Calculated properties

## ordered In₀.₂₅Ga₀.₂₅Al₀.₅As₀.₂₅P₀.₅Sb₀.₂₅ (Pm), superlattice with a 1 + 1 repeat
DFT-PBEsol results
mean In–neighbor distance (4 nearest neighbors): 2.597 Å
mean Ga–neighbor distance (4 nearest neighbors): 2.489 Å

## CdHgSe2 (P3m1), 4 + 4 superlattice
optB88-vdW results
computed bandgap energy: 0.00 eV

## anti-Ruddlesden–Popper Ca₄As₂O (I4/mmm)
DFT-r2SCAN results
E_f: -1.96 eV/atom

## NbWAlC (P6₃mc)
DFT-r2SCAN results
E_f: -0.33 eV/atom

## Co₂NiCu (P2/m)
DFT-PBEsol results
E_f: 0.10 eV/atom

## Sb₂Se₂Te, 2D sheet, double layer, interlayer rotation 180°, Se–Se eclipsed across the interface
DFT-HSE06 results
computed bandgap energy: 1.06 eV

## LaScO3 (P63/mmc)
MACE-MPA-0 (machine-learned potential) results
E_f: -3.64 eV/atom

## Pb₅SnSe₆ (C2/m)
DFT-HSE06 results
computed bandgap energy: 0.61 eV

## ordered In₀.₅Al₀.₂₅Ga₀.₂₅P₀.₅As₀.₅ (P1), superlattice with a 2 + 2 repeat
HSE03 results
computed bandgap energy: 0.99 eV

## GaInNAs (P3m1)
DFT-r2SCAN results
density of states N(E) averaged over approximately E_F ± 0.4 eV: 0.256 states/eV per atom

## ordered Ga₀.₇₅Al₀.₂₅Sb₀.₅As₀.₅ (Pmm2), superlattice with a 2 + 2 repeat
DFT-PBE results
remark: doubtful: it includes the strain energy of another functional's geometry
E_f: -0.25 eV/atom

## LaPt₂AlSi (P4/nmm)
MS2 results
remark: doubtful: it includes the strain energy of another functional's geometry
E_f: -1.02 eV/atom

## YBiO2Cl2 (P4mm), 1 + 1 superlattice
WC results
effective mass of electrons: 0.28 m_0

## ordered GeS₀.₅Te₀.₂₅Se₀.₂₅ (Pm), superlattice with a 3 + 3 repeat
DFT (LDA) results
effective mass of electrons: 0.16 m_0

## ordered Al₀.₅In₀.₅GaNAs (Pm), superlattice with a 1 + 1 repeat
DFT-PBE results
density of states N(E) averaged over approximately E_F ± 0.4 eV: 0.124 states/eV per atom

## NbWMo2C2Si2 (P3m1), 1 + 1 superlattice
DFT-PBEsol results
E_f: -0.19 eV/atom

## TiPdPtNiSi₄ (Pm), superlattice with a 1 + 1 repeat
DFT-PBEsol results
remark: doubtful: the average over energy may be far from the value at the Fermi level itself, and can even change the other way
density of states N(E) averaged over approximately E_F ± 0.4 eV: 0.544 states/eV per atom

## LaLuY₂O₆ (P3m1), superlattice with a 1 + 1 repeat
DFT-PBE results
mean atomic volume: 14.2 Å³/atom

## Al4SbAsBi2 (P-4m2), 2 + 2 superlattice
revPBE results
remark: doubtful: it includes the strain energy of another functional's geometry
E_f: -0.10 eV/atom

## tungsten(IV) selenide, 2D sheet, bilayer, 0° twist, Se atop W
DFT-HSE06 results
computed bandgap energy: 1.95 eV

## FePtNi₂ (P2/m)
DFT-PBEsol results
net spin moment: 1.14 μ_B/atom

## ordered WSe₀.₂₅Te₁.₇₅ (Pm)
DFT-PBE results
remark: doubtful: it includes the strain energy of another functional's geometry
E_f: -0.13 eV/atom

## zirconium(I) chloride, 2D sheet
DFT-PBEsol results
remark: doubtful
density of states N(E) averaged over approximately E_F ± 0.2 eV: 0.250 states/eV per atom

## bismuth(III) oxychloride (P4/nmm)
DFT (LDA) results
E_f: -1.57 eV/atom
measured: formation enthalpy = -369 kJ/mol (tetragonal)

## HfZrCl8 (P2), 1 + 1 superlattice
r²SCAN+D3(BJ) results
D_calc: 3.396 g/cc
mean NN distance: 2.380 Å
cell parameter a: 6.195 Å
b-axis lattice constant: 7.332 Å
unit-cell edge length c: 6.299 Å
angle between the a and c axes of the conventional cell: 109.0 deg

## ordered TaZrSi₁.₅Ge₀.₅ (Pm)
DFT-PBEsol results
D_calc: 8.674 g/cc
mean NN distance: 2.627 Å
cell parameter a: 4.754 Å
b-axis lattice constant: 3.673 Å
unit-cell edge length c: 7.688 Å
angle between the a and c axes of the conventional cell: 90.12 deg

## PtO2, sheet, two layers, turned 180°, O over a deeper O
HSE06@PBE results
computed bandgap energy: 3.04 eV

## BaSrO4 (Amm2), 1 + 1 superlattice
PBE+D3 results
remark: doubtful
m_h* (harmonic average over directions): 2.098 m_0

## Pd₃CoSeSTe₂ (P3m1), superlattice with a 1 + 1 repeat
DFT-r2SCAN results
density of states N(E) averaged over approximately E_F ± 0.4 eV: 0.608 states/eV per atom

## WS2, sheet, two layers, parallel, S over S
DFT (LDA) results
conduction band minimum below the vacuum level: 4.08 eV

## ordered CdS₀.₂₅Se₀.₂₅Te₀.₅ (Pm)
DFT-PBE results
mean Cd–neighbor distance (6 nearest neighbors): 3.241 Å

## WSSe, sheet, two layers, parallel, Se over a hollow
LDA+SOC results
remark: doubtful
IP: 5.80 eV